Calculations on the removal of one surface atom as ZnF2(g) on reconstructed, F-bearing fluorinated wurtzite ZnO(10-10) after substitution of F for O (4.5 O sites per nm², 2 F per site) (1.34 nm^2 surface supercell) with RPBE//r2SCAN+rVV10 (remark: not checked against measurements; a rebuilt layer, which a real surface needn't reach; an upper bound) yield a removal energy (at the easiest site found, with any ligands taken from the surface) of 1.70 eV. With RPBE//r2SCAN+rVV10, we obtain for the removal of one surface atom as IrO2(g) on O/Ir(100) with 13.6 O atoms nm⁻² adsorbed on the originally clean surface (1.18 nm^2 surface supercell) (remark: not checked against measurements; an upper bound) a removal energy (at the easiest site found, with any ligands taken from the surface) of 2.94 eV. Calculations on the removal of one surface atom as Au(g) on F/Au(111) with 3.4 F atoms nm⁻² adsorbed on the originally clean surface (0.87 nm^2 surface supercell) with RPBE//r2SCAN+rVV10 (remark: not checked against measurements; an upper bound) yield a removal energy (at the easiest site found, with any ligands taken from the surface) of 2.49 eV. Calculations on the removal of one surface atom as SiF2(g) on F/Si(111), coverage 10.4 F nm⁻², adsorbed on the clean 2×2 adatom/rest-atom reconstruction (1.53 nm^2 surface supercell) with HSE06//r2SCAN+rVV10 (remark: not checked against measurements; a rebuilt layer, which a real surface needn't reach; an upper bound) yield a removal energy (at the easiest site found, with any ligands taken from the surface) of 1.94 eV. Calculations on the removal of one surface atom as Rh(g) on initially bare Rh(111), after adsorbing 4.0 Br per nm² (0.75 nm² cell) with r2SCAN+rVV10 (remark: not checked against measurements; an upper bound; r2SCAN+rVV10's magnetism here may be an artefact) yield a removal energy (at the easiest site found, with any ligands taken from the surface) of 6.99 eV. With r2SCAN+rVV10, we obtain for the removal of one surface atom as SiO(g) on O/Si0.5Ge0.5(100)-p(2×2) (buckled dimers) at 0.8 O nm⁻², from the clean surface (1.23 nm^2 surface supercell) (remark: not checked against measurements; a rebuilt layer, which a real surface needn't reach; an upper bound; one random arrangement of the alloy) a removal energy (at the easiest site found, with any ligands taken from the surface) of 4.19 eV. Calculations on the removal of one surface atom as GaF(g) on F-covered GaAs(110) at a coverage of 22.2 F atoms/nm², starting from the clean surface (1.35 nm^2 surface supercell) with HSE06//r2SCAN+rVV10 (remark: not checked against measurements; a rebuilt layer, which a real surface needn't reach; an upper bound) yield a removal energy (at the easiest site found, with any ligands taken from the surface) of 1.99 eV. With RPBE//r2SCAN+rVV10, we obtain for the removal of one surface atom as TiBr4(g) on Br-substituted rutile TiO2(110) (initially bare, 5.2 O/nm² replaced, 2 Br per O) (1.15 nm^2 surface supercell) (remark: not checked against measurements; a rebuilt layer, which a real surface needn't reach; an upper bound; sensitive to the slab's thickness) a removal energy (at the easiest site found, with any ligands taken from the surface) of -1.45 eV. Calculations on the removal of one surface atom as GeCl(g) on O adsorbed at 0.8 per nm² on Ge(100)-(2×1) with one Cl terminating each dimer atom (1.28 nm^2 surface supercell) with r2SCAN+rVV10 (remark: not checked against measurements; a rebuilt layer, which a real surface needn't reach; an upper bound) yield a removal energy (at the easiest site found, with any ligands taken from the surface) of 4.50 eV. With RPBE//r2SCAN+rVV10, we obtain for the removal of one surface atom as YF3(g) on fluorinated bixbyite Y2O3(111) (3.1 bridging F/nm²) after adsorption of 3.1 HF/nm² (1.94 nm^2 surface supercell) (remark: not checked against measurements; a rebuilt layer, which a real surface needn't reach; an upper bound) a removal energy (at the easiest site found, with any ligands taken from the surface) of 5.24 eV. With HSE06//r2SCAN+rVV10, we obtain for the removal of one surface atom as H2O(g) on OH-terminated a-InGaZnO4 with 5.2 HCl/nm² adsorbed (rearranged structure) (1.16 nm^2 surface supercell) (remark: not checked against measurements; a rebuilt layer, which a real surface needn't reach; an upper bound; one patch of a glass that a learned potential made) a removal energy (at the easiest site found, with any ligands taken from the surface) of 0.76 eV. With rev-vdW-DF2//r2SCAN+rVV10, we obtain for the removal of one surface atom as SiHF2(g) on H-passivated 4H-SiC(0001), one H on each outermost Si, after 6.1 HF per nm² have been taken up (0.98 nm^2 surface supercell) (remark: not checked against measurements; a rebuilt layer, which a real surface needn't reach; an upper bound; on the hexagonally stacked one of this polytype's two terraces) a removal energy (at the easiest site found, with any ligands taken from the surface) of 3.00 eV. Calculations on the removal of one surface atom as SiBr4(g) on restructured C54 TiSi2(001) with 15.3 Br nm⁻² adsorbed on the initially bare surface (1.57 nm^2 surface supercell) with r2SCAN+rVV10 (remark: not checked against measurements; a lower structure may exist; a rebuilt layer, which a real surface needn't reach; an upper bound; r2SCAN+rVV10's magnetism here may be an artefact) yield a removal energy (at the easiest site found, with any ligands taken from the surface) of 0.45 eV. Calculations on the removal of one surface atom as WO2Cl2(g) on initially bare WO3(001) (monoclinic phase), 5.5 O/nm² exchanged, 2 Cl in for every O out (1.08 nm^2 surface supercell) with RPBE//r2SCAN+rVV10 (remark: not checked against measurements; a rebuilt layer, which a real surface needn't reach; an upper bound) yield a removal energy (at the easiest site found, with any ligands taken from the surface) of -0.85 eV. Calculations on the removal of one surface atom as InBr2(g) on Br-covered InP(110) at a coverage of 16.3 Br atoms/nm², starting from the clean surface (1.47 nm^2 surface supercell) with HSE06//r2SCAN+rVV10 (remark: not checked against measurements; a lower structure may exist; a rebuilt layer, which a real surface needn't reach; an upper bound) yield a removal energy (at the easiest site found, with any ligands taken from the surface) of 2.09 eV. With RPBE//r2SCAN+rVV10, we obtain for the removal of one surface atom as Nb(g) on initially bare Nb(110), after adsorbing 13.0 S per nm² (0.92 nm² cell) (remark: not checked against measurements; a rebuilt layer, which a real surface needn't reach; an upper bound) a removal energy (at the easiest site found, with any ligands taken from the surface) of 7.20 eV. Calculations on the removal of one surface atom as NH3(g) on OH/H-terminated GaN(10-10) (OH on every top Ga, H on every top N) with 4.1 HF nm⁻² adsorbed (0.99 nm^2 surface supercell) with rev-vdW-DF2//r2SCAN+rVV10 (remark: not checked against measurements; a rebuilt layer, which a real surface needn't reach; an upper bound) yield a removal energy (at the easiest site found, with any ligands taken from the surface) of 0.64 eV. With r2SCAN+rVV10, we obtain for the removal of one surface atom as SiCl4(g) on β-Si3N4(0001) surface bearing 6.0 OH and 6.0 NH per nm², with 2.7 HCl per nm² adsorbed (1.50 nm^2 surface supercell) (remark: not checked against measurements; a rebuilt layer, which a real surface needn't reach; an upper bound; the starting surface has a lower form) a removal energy (at the easiest site found, with any ligands taken from the surface) of 5.21 eV. Calculations on the removal of one surface atom as NbCl5(g) on initially clean NbN(100) with 5.2 nm⁻² of N replaced, each by 3 Cl (0.78 nm^2 surface supercell) with RPBE//r2SCAN+rVV10 (remark: not checked against measurements; a rebuilt layer, which a real surface needn't reach; an upper bound; r2SCAN+rVV10's magnetism here may be an artefact; the slab may be too thin) yield a removal energy (at the easiest site found, with any ligands taken from the surface) of 0.45 eV. With RPBE//r2SCAN+rVV10, we obtain for the removal of one surface atom as ZrCl(g) on initially clean ZrN(100) with 4.8 nm⁻² of N replaced, each by 3 Cl (0.84 nm^2 surface supercell) (remark: not checked against measurements; a rebuilt layer, which a real surface needn't reach; an upper bound) a removal energy (at the easiest site found, with any ligands taken from the surface) of 4.72 eV. Calculations on the removal of one surface atom as SiO(g) on (111) surface of CoSi2, terminated by a Si-Co-Si trilayer and initially bare, after adsorbing 24.6 O per square nanometre (1.10 nm^2 surface supercell) with rev-vdW-DF2//r2SCAN+rVV10 (remark: not checked against measurements; a rebuilt layer, which a real surface needn't reach; an upper bound; the slab may be too thin) yield a removal energy (at the easiest site found, with any ligands taken from the surface) of 4.91 eV. With r2SCAN+rVV10, we obtain for the removal of one surface atom as Ru(g) on initially bare Ru(10-10), after adsorbing 4.4 Cl per nm² (0.92 nm² cell) (remark: not checked against measurements; an upper bound; its electronic state is in doubt; r2SCAN+rVV10's magnetism here may be an artefact) a removal energy (at the easiest site found, with any ligands taken from the surface) of 7.87 eV. With r2SCAN+rVV10, we obtain for the removal of one surface atom as TaF5(g) on F/c-TaN(100) (cubic phase) with 20.8 F atoms nm⁻² adsorbed on the originally clean surface (0.77 nm^2 surface supercell) (remark: not checked against measurements; a rebuilt layer, which a real surface needn't reach; an upper bound; r2SCAN+rVV10's magnetism here may be an artefact; the slab may be too thin; the starting surface has a lower form) a removal energy (at the easiest site found, with any ligands taken from the surface) of 3.65 eV. With RPBE//r2SCAN+rVV10, we obtain for the removal of one surface atom as Ag(g) on initially bare Ag(111), after adsorbing 10.4 N per nm² (0.86 nm² cell) (remark: not checked against measurements; a rebuilt layer, which a real surface needn't reach; an upper bound) a removal energy (at the easiest site found, with any ligands taken from the surface) of 2.54 eV.